First-principles data

Mo replacing Al at the (211) twin in θ CuAl2, Al substitutional site, 0.8 Å off the boundary plane, 1 solute/0.74 nm² by r2SCAN meta-GGA (remark: not checked against measurements) => solute segregation energy, referenced to a substitutional site in bulk CuAl2 (negative values favour segregation) -0.44 eV